Computed values

the RPA on the volume (on r2SCAN's orbitals) gives SrB₂O₃(OH)₂ (space group P2₁, No. 4) a V_RPA of 8.70 Å³/atom.